Within r2SCAN, Rh (fcc) sigma-9 (114)[1-10] symmetric tilt boundary containing Cl (solute coverage of one atom per 1.23 nm²) (remark: this method missed its lab check) is found to have an E_seg at the most favorable segregation site, relative to a substitutional site in bulk Rh (negative if bound) of -0.97 eV.